Simulation summary

formula	symmetry	system	theory	remark	specific surface energy [J m-2]
TiCd	P4/nmm, tetragonal	(100) facet, 8.6 Å slab	PBE	doubtful: it includes the strain energy of another functional's geometry	1.13
Ta3Ge5Si	C2, monoclinic	(001) facet, 6.8 Å slab	PBE	-	1.71
KCdSb	P4/nmm, tetragonal	(100) facet, 9.6 Å slab	PBEsol	-	0.37
Pt2GeSi	P21/m	(010) surface, 7.3 Å film	PBEsol	-	1.53